| Crystal | Symmetry | Functional | Calculated offset of the lowest direct bandgap above the fundamental bandgap with the GLLB-SC functional [eV] |
|---|---|---|---|
| Sr2P2Se6 | P2_1/c | GLLB-SC | 0.00 |
| Ca2H3Br | P-3m1 | GLLB-SC | 0.31 |
| anatase TiO2 | - | GLLB-SC | 0.29 |